{"formula": "CoNi4", "sg": "I4/m, No. 87", "case": "transition: Curie", "xc": "r2SCAN disordered spins", "mean-field Curie temperature from disordered local moments [K]": 3183}